Calculated properties

According to r²SCAN+rVV10, Fm-3m Ag(110) on F-43m InSb(110), fit 2 (remark: this method failed a lab check: work of separation) has a work of separation (WoS) of 1.15 J/m^2.
According to r²SCAN+rVV10 with HSE06 band edges, monolayer WSSe stacked on monolayer PtSeS (remark: this method failed a lab check: barrier for holes) has a barrier height for holes going from PtSeS to WSSe of -1.40 eV.
At the HSE06+SOC level, the junction between Ga0.5625Al0.4375As and GaP0.8125As0.1875 on a (001) GaAs substrate shows a barrier height for electrons going from Ga0.5625Al0.4375As to GaP0.8125As0.1875 of -0.249 eV, a barrier height for holes going from Ga0.5625Al0.4375As to GaP0.8125As0.1875 of -0.0337 eV, a calculated band gap of Ga0.5625Al0.4375As of 1.92 eV and a calculated band gap of GaP0.8125As0.1875 of 1.63 eV.
At the r²SCAN+rVV10 level, a Nb2B3(010) (Cmcm)/CdSe(11-20) (P6_3mc) junction shows a minimum interfacial distance of 2.61 angstrom and an interface dipole of -0.505 eV.
According to r²SCAN+rVV10, a Ta2Se contact to monolayer SnSe has a work of separation without relaxation of 0.369 J/m^2, an interfacial separation d_int of 3.24 angstrom, a work function Φ of the contact of 3.77 eV and a vacuum level shift on adding the 2D layer of 0.121 eV.
At the r²SCAN+rVV10 with HSE06 band edges level, monolayer WTeSe stacked on monolayer MoS2 shows a barrier height for electrons going from MoS2 to WTeSe of 0.245 eV.
At the r²SCAN+rVV10 with HSE06 band edges level, a film of Nd2O3(0001) (P-3m1) on BiVO4(110) (C2/c) (remark: 4f levels left out) shows a barrier height for holes going from Nd2O3 to BiVO4 of 0.326 eV and a barrier height for electrons going from BiVO4 to Nd2O3 of 2.46 eV.
According to r²SCAN+rVV10, a MgAu(110) (Pm-3m)/InF3(01-12) (R-3c) junction, fit 2 has a minimum interfacial distance of 1.92 angstrom and an interface dipole of -0.221 eV.